Computed values

| Compound | System | Method | Remark | Energy of reaction of ½N2 with the oxygen vacancy of charge 0 to give a filled site of charge -1 (Fermi level at the bottom of the conduction band, negative if energetically favourable) [eV] | Energy of reaction of ½N2 with the oxygen vacancy of charge +2 to give a filled site of charge -1 (Fermi level at the bottom of the conduction band, negative if energetically favourable) [eV] |
|---|---|---|---|---|---|
| N on O's site in amorphous InGaZnO4 of low density (5.24 g/cm³) | at an O site originally bonded to Ga at 1.86 Å, Ga at 1.88 Å, Zn at 2.04 Å | r²SCAN | a learned potential made the glass; not checked against measurements, and a related check on crystals missed; one site in one model | -0.21 | 0.92 |